Computed values

According to rev-vdW-DF2, CHCCH(O)CHCCH adsorbed on Rh(100) has a minimum bond length from adsorbed-species carbon to surface rhodium of 2.01 Å, a minimum bond length from adsorbed-species oxygen to surface rhodium of 2.09 Å, a length of the longest C-C bond within the adsorbed species of 1.53 Å and an intramolecular C–O bond length of the adsorbed species of 1.47 Å.